First-principles data

Q: What does r2SCAN+rVV10 give for adsorbed HBr on bare Rh(111) (adsorbed without dissociation, 1.01/nm²) (remark: at best metastable, as a reacted form is lower in r2SCAN+rVV10)?
A: The d_min(Br_ads-Rh_surf) is 2.57 Å and the largest Br-H bond length change upon adsorption is 0.021 Å.